DFT results

* SrAlO(BO₃) (space group Cccm, #66): Boltzmann equation in the hybrid HSE06 fractional contribution of the wave-like channel to κph at T = 300 K (BTE, HSE06 force constants) 21.61 %, κL,max/κL,min at 300 K (HSE06, BTE) 2.91, phonon thermal conductivity κph at 300 K in the direction of poorest heat conduction, calculated with HSE06 1.04 W/mK, mode-averaged relative phonon linewidth ⟨Γ/ω⟩ (HSE06 + BTE, 300 K) 3.87 %, average κL at 300 K (HSE06, BTE) 1.91 W/mK